InMg (P4/mmm) by r2SCAN => shortest Mg–In distance 3.16 Å
PuNiC2 (Amm2) by r2SCAN => orbital-resolved DOS at EF for Pu 6d (eV⁻¹ per Pu atom) 0.33, orbital-resolved DOS at EF for Pu 5f (eV⁻¹ per Pu atom) 1.03, orbital-resolved DOS at EF for Ni 3d (eV⁻¹ per Ni atom) 0.23, orbital-resolved DOS at EF for C 2p (eV⁻¹ per C atom) 0.093